Q: What does rev-vdW-DF2 give for adsorbed (CH₃)₂NNH₂ on chd-precovered (1.9 nm⁻²) Ru(0001) (1.59 nm² cell, chd: 1,3-cyclohexadiene)?
A: The shortest adsorbate-to-substrate N–Ru bond distance is 2.20 angstrom, the longest intra-adsorbate C-N bond length is 1.48 angstrom and the length of the N–N bond in the adsorbed state is 1.48 angstrom.